{"compound": "SrAgAlF6", "space_group": "P-31c", "method": "r²SCAN shifted to the HSE06 gap", "refractive index at 589 nm (across c)": 1.49, "refractive index at 589 nm (along c)": 1.48}
{"compound": "CsLaMo2O8", "space_group": "P-3m1", "method": "r²SCAN shifted to the HSE06 gap", "refractive index at 589 nm (across c)": 1.77, "refractive index at 589 nm (along c)": 1.81}
{"compound": "Ag2Al2GeO6", "space_group": "C2/m", "method": "r²SCAN shifted to the HSE06 gap", "refractive index at 589 nm (perpendicular to the ab plane)": 1.96, "refractive index at 589 nm (along b)": 1.96, "refractive index at 589 nm (along a)": 1.97}
{"compound": "RbRhF5", "space_group": "Imma", "method": "r²SCAN shifted to the HSE06 gap", "refractive index at 589 nm (along a)": 1.69, "refractive index at 589 nm (along b)": 1.69, "refractive index at 589 nm (along c)": 1.70}
{"compound": "LaTi4(PO4)6", "space_group": "P1", "method": "r²SCAN+U shifted to the HSE06 gap", "refractive index at 589 nm (at 31° from c)": 1.72, "refractive index at 589 nm (nearly perpendicular to the ac plane)": 1.79, "refractive index at 589 nm (at 6° from a)": 1.82}
{"compound": "Ba2Sc2O5", "space_group": "Pnma", "method": "r²SCAN shifted to the HSE06 gap", "refractive index at 589 nm (along a)": 1.97, "refractive index at 589 nm (along b)": 2.00, "refractive index at 589 nm (along c)": 1.97}
{"compound": "Rb2Li2PuSe4", "space_group": "C2/m", "method": "r²SCAN+rVV10 shifted to the HSE06 gap", "refractive index at 589 nm (at 20° from c)": 2.42, "refractive index at 589 nm (at 39° from a)": 2.60, "refractive index at 589 nm (along b)": 2.73}
{"compound": "Cr(BF4)Cl", "space_group": "C2/m", "method": "r²SCAN+U+rVV10 shifted to the HSE06 gap", "refractive index at 589 nm (along b)": 1.46, "refractive index at 589 nm (at 6° from c)": 1.54, "refractive index at 589 nm (nearly perpendicular to the bc plane)": 1.55}
{"compound": "Rb2Nd2US6", "space_group": "C2/m", "method": "r²SCAN+rVV10 shifted to the HSE06 gap", "refractive index at 589 nm (perpendicular to the ab plane)": 2.00, "refractive index at 589 nm (at 12° from a)": 2.18, "refractive index at 589 nm (at 12° from b)": 2.18}
{"compound": "YMnPaO6", "space_group": "P312", "method": "r²SCAN+U shifted to the HSE06 gap", "refractive index at 589 nm (across c)": 2.37, "refractive index at 589 nm (along c)": 2.36}
{"compound": "Cs6HgBr5", "space_group": "C2/m", "method": "r²SCAN+rVV10 shifted to the HSE06 gap", "refractive index at 589 nm (at 35° from a)": 1.62, "refractive index at 589 nm (along b)": 1.76, "refractive index at 589 nm (at 17° from c)": 1.78}
{"compound": "CsAu2PS4", "space_group": "I222", "method": "r²SCAN+rVV10 shifted to the HSE06 gap", "refractive index at 589 nm (along a)": 2.53, "refractive index at 589 nm (along b)": 2.36, "refractive index at 589 nm (along c)": 2.35}
{"compound": "C12H24Ca2CoN6O24", "space_group": "P-1", "method": "r²SCAN+U+rVV10 shifted to the HSE06 gap", "refractive index at 589 nm (at 43° from b)": 1.52, "refractive index at 589 nm (at 33° from a)": 1.75, "refractive index at 589 nm (at 14° from c)": 1.78}
{"compound": "SrZrO3 (strontium zirconate)", "space_group": "R-3c", "method": "r²SCAN shifted to the HSE06 gap", "refractive index at 589 nm (across c)": 2.03, "refractive index at 589 nm (along c)": 2.00}
{"compound": "K3La2CeSe6", "space_group": "C2/m", "method": "r²SCAN+rVV10 shifted to the HSE06 gap", "refractive index at 589 nm (perpendicular to the ab plane)": 2.04, "refractive index at 589 nm (along a)": 2.16, "refractive index at 589 nm (along b)": 2.16}
{"compound": "CdGaAlS4", "space_group": "I-4", "method": "r²SCAN shifted to the HSE06 gap", "refractive index at 589 nm (across c)": 2.34, "refractive index at 589 nm (along c)": 2.32}
{"compound": "C18H16N4Pt", "space_group": "C2/c", "method": "r²SCAN+rVV10 shifted to the HSE06 gap", "refractive index at 589 nm (at 25° from a)": 1.75, "refractive index at 589 nm (along b)": 2.06, "refractive index at 589 nm (at 42° from c)": 2.14}
{"compound": "In4SeS5", "space_group": "Pmmn", "method": "r²SCAN+rVV10 shifted to the HSE06 gap", "refractive index at 589 nm (along a)": 2.81, "refractive index at 589 nm (along b)": 2.68, "refractive index at 589 nm (along c)": 3.03}
{"compound": "C14H13BrN2PdS", "space_group": "P-1", "method": "r²SCAN+rVV10 shifted to the HSE06 gap", "refractive index at 589 nm (at 25° from a)": 1.72, "refractive index at 589 nm (at 25° from b)": 2.31, "refractive index at 589 nm (at 40° from c)": 3.00}
{"compound": "CaS2O3·6H2O", "space_group": "P-1", "method": "r²SCAN+rVV10 shifted to the HSE06 gap", "refractive index at 589 nm (at 41° from b)": 1.61, "refractive index at 589 nm (at 31° from a)": 1.63, "refractive index at 589 nm (at 40° from c)": 1.69}
{"compound": "NaAc2NbO6", "space_group": "P21/c", "method": "r²SCAN shifted to the HSE06 gap", "refractive index at 589 nm (at 16° from c)": 2.05, "refractive index at 589 nm (along b)": 2.07, "refractive index at 589 nm (at 19° from a)": 2.08}
{"compound": "ScNbO4", "space_group": "Cmmm", "method": "r²SCAN shifted to the HSE06 gap", "refractive index at 589 nm (along a)": 2.39, "refractive index at 589 nm (along b)": 2.08, "refractive index at 589 nm (along c)": 2.35}
{"compound": "Lu(OH)2Br", "space_group": "Pnma", "method": "r²SCAN+rVV10 shifted to the HSE06 gap", "refractive index at 589 nm (along a)": 1.97, "refractive index at 589 nm (along b)": 1.96, "refractive index at 589 nm (along c)": 1.89}
{"compound": "K3MnZr2Te6", "space_group": "C2/m", "method": "r²SCAN+rVV10 shifted to the HSE06 gap", "refractive index at 589 nm (along b)": 2.27, "refractive index at 589 nm (at 30° from c)": 2.90, "refractive index at 589 nm (at 12° from a)": 3.38}